Simulation summary

Task: estimate the r2SCAN + Landauer transport result for N at the Σ5 (210)[001] symmetric tilt grain boundary in bcc W (interstitial, 1.11 solute atoms per nm²) (remark: this method missed its lab check on pure metals' clean boundaries; the functionals differ widely on the added resistance; may not be converged).
Answer: solute contribution to the specific grain boundary resistance -0.030 fΩ m², RA product 1.39 fΩ m², average electron reflection coefficient 54.2 % and area-normalized Landauer conductance 0.3901 ×10¹⁵ S/m²

Q: What does PBEsol ΔSCF on r2SCAN+rVV10 geometries give for a Ti atom (in Cl3Ti; bonded to 3 Cl, and to 2 O of the surface) of the adsorbed product of the step TiCl3* → TiCl2* + Cl* (earlier: TiCl4 dissociates at its bond to Cl) on clean (-111) face of ZrO2 in the monoclinic phase (coverage 0.75 per nm²) (remark: not checked against measurements; the product may have lower forms; less sure, as electrons probably drifted into a level that the hole pulls down; less sure for a transition metal in a compound)?
A: The Ti 2p3/2 binding energy shift relative to Ti bonded to 4 Cl in gas-phase TiCl4 is -2.10 eV.

Task: estimate the TASK result for P replacing In near the interface of Al2O3 on In-terminated InP(001) (3.0 Å into the InP from interface 1, the upper cation-terminated (001) face of InP against Al2O3, at a site bonded to 4 P) (remark: one site in one model; includes a wider rearrangement of the stack; not converged with the cell's size; the same calculation in HSE06 missed its lab check).
Answer: ε(+2/0) − E_VBM, InP 0.44 eV

Q: What does r2SCAN-D4//ωB97X-D3(BJ) give for the gas-phase dissociative electron attachment e⁻ + NbPhF4 → NbPhF3 + F⁻ (remark: not checked against measurements)?
A: The thermodynamic threshold (T = 0 K) is 2.27 eV.

Task: estimate the r2SCAN on r2SCAN+rVV10 geometries result for reacted CO (turned into C2H3O (with CH3 from the slab, on Si)) on a-SiO2 with 2.1 OSiMe3/nm² and 2.1 OH/nm² (coverage 0.69 per nm²) (remark: one small patch, and a learned potential made the glass; the surface is metastable, as it has a lower form; other products may be lower).
Answer: change in the vacuum energy level from the adsorbate-free to the adsorbate-covered surface 0.42 eV

Q: What does r²SCAN give for a Zn atom (bonded to 4 O; 3.24 Å from the defect) at an O vacancy holding one H (charge -1; as H on metal; the missing O was bonded to 2 Ga and 2 Zn; nearest metals Ga at 1.1 Å, Ga at 1.7 Å, Zn at 2.3 Å, Zn at 2.4 Å and Zn at 3.5 Å) in amorphous oxide of Ga and Zn in the atomic ratio 1:1 (remark: not checked against measurements; a learned potential made the glass; metals trap two of the electrons; without the cell's charged background, about 0.2 eV higher per unit of positive charge; with the core hole its sign may differ)?
A: The Zn 1s binding energy shift without final-state effects, relative to the Zn average in the defect-free film is 0.30 eV and the defect-induced initial-state shift in the Zn 1s binding energy of the same atom is 0.03 eV.

Task: estimate the r2SCAN+rVV10 result for one Pb atom adsorbed on Si(111) with each topmost Si atom capped by a single F (remark: this method missed its lab check on barriers; the adatom is metastable, as it's lower once it enters or rearranges the surface; it may sink or react before it hops; an idealized termination).
Answer: activation energy for adatom hopping along the easiest direction 0.105 eV

Q: What does PBEsol on r2SCAN geometries give for vacancy-assisted Be migration in RuTi in Pm-3m, #221 (on Ru's site, paired with a vacancy of Ru) (remark: the same calculation in r2SCAN missed its lab check; a structure wasn't relaxed in its final electronic state; an upper bound)?
A: The E_a for diffusion at constant c_v is 3.91 eV.

Q: What does HISS give for an O vacancy with added F near the interface of SiO2 on Si0.75Ge0.25(001) strained to Si (0.3 Å into the Si0.75Ge0.25 from interface 1) (remark: one site in one model; shallow levels aren't counted)?
A: The equilibrium trap charge state with the Fermi level at E_v of Si0.75Ge0.25 is 1 e and the stable defect charge state at E_F = E_C of Si0.75Ge0.25 is -1 e.

Task: estimate the HSE06 result for a W interstitial in m-hafnium dioxide (net spin 1 μB at charge -1 and 0 μB at charge -2).
Answer: (1-/2-) thermodynamic transition level above the valence band edge 5.11 eV and (1-/2-) thermodynamic transition level below the conduction band edge 0.61 eV

Q: What does DD-PBE0 on HSE06 geometries give for a B–P defect pair (B_Si–P_Si) in sinoite (disilicon dinitride oxide) (charge -1, spin 1/2, about C1 symmetry, nucleus: P with 1 O at 1.65 Å and 3 N at 1.68 to 1.74 Å, part of the defect and with the most spin) (remark: this charge is never the stable one)?
A: The atomic spin population (Voronoi partitioning) is 0.419 electrons.

Task: estimate the r2SCAN+rVV10//rev-vdW-DF2 result for the reaction (CH3)2NNH2* → N(CH3)2* + NH2* on Mo(110) precovered with 1.1 PhMe per nm² (1.75 nm² cell) (remark: the same calculation in rev-vdW-DF2 missed its lab check on clean surfaces' barriers; any barrier to entering the layer is left out).
Answer: transition-state energy relative to the gas-phase reactant -1.28 eV

Task: estimate the result of a mean-field microkinetic model on optB88-vdW//rev-vdW-DF2 (worse than guessing on published processes) for thermal ALD of NiSi on Ni/Si-terminated NiSi(010) (axes b < a < c) from Ni(dmap)2, then SiH2Cl2 (doses: 10 Pa for 2 s then 100 Pa for 10 s, with 5 s purges, dmap: 1-dimethylamino-2-propoxide) (remark: this model missed its lab check; growth from the precursor alone may be false; the precursor already loosens a ligand as it lands; the model has no sink for the precursor's carbon, so any that stays limits growth; saturation is unsure, as dense layers rebuild the surface; self-limited growth, with solid SiO2 favoured).
Answer: net Ni loading per cycle at T = 100 °C 13 atoms/nm² and net Si loading per cycle at T = 100 °C 13 atoms/nm²

Task: estimate the HISS result for As on Si's site next to Cl on C's site in 4H-SiC in P63mc (on the hexagonal site of C and the hexagonal site of Si, net spin 0 μB at charge +2 and 1 μB at charge +1, in a metastable form at charge +2) (remark: depends on the cell's size; this method missed its lab check).
Answer: (2+/1+) thermodynamic transition level above the valence band edge 2.60 eV and (2+/1+) thermodynamic transition level below the conduction band edge 1.08 eV

Task: estimate the RPBE//r2SCAN+rVV10 result for the etch reaction MnCl2(s) + SMe2(g) → MnCl2(SMe2)(g) of bulk MnCl2 in R-3m (remark: only r2SCAN+rVV10 has a lab check's verdict).
Answer: net reaction energy per atom removed 0.26 eV

Q: What does PBEsol give for RP Sr5Ti4O13 with 2 Al substituted for Ti and 1 O vacancy in a 2-formula-unit cell (lowest arrangement found, stress-free, space group C2, the ideal Ruddlesden-Popper cell's axes a ≤ b) (remark: the same calculation in r2SCAN+rVV10 missed its lab check; the cell is polar, so this may be a frozen ferroelectric's response)?
A: The soft-mode frequency ω_s in the a direction is 59 1/cm, the b-axis soft-mode frequency is 59 1/cm, the polar soft-mode frequency ω_SM along c is 170 1/cm, the Δε_soft/ε_ion along a is 0.12, the Δε_soft/ε_ion along b is 0.14 and the soft-mode fraction of the ionic dielectric constant along c is 0.29.